Compound & Case & Theory & Magnetization integrated over the atomic spheres of the H at 1.93 fs [Bohr magnetons] & Magnetization integrated over the atomic spheres of the H at 4.21 fs [Bohr magnetons] & Magnetization integrated over the atomic spheres of the H at 7.22 fs [Bohr magnetons] & Magnetization integrated over the atomic spheres of the H at 11.19 fs [Bohr magnetons] & Magnetization integrated over the atomic spheres of the H at 17.86 fs [Bohr magnetons] \\
\hline
H-capped Si(110) (one H per top Si) after extra H uptake of 3.2 per nm² & recoil ejection of H from the surface, outermost H atom with 1 H-Si bond to the surface, 4.327 eV recoil along the outward surface normal, 1.25 nm² cell, 0 K, single trajectory & r2SCAN molecular dynamics & 0.00 & 0.00 & 0.27 & 0.33 & 0.37 \\